Calculated properties

BCl2O3RbZn2 in R32, germanium atom occupying a boron lattice site, site fraction 1/4; PBEsol; M_tot per cell: 1 Bohr magnetons; max. atomic spin moment ms: 0.122 Bohr magnetons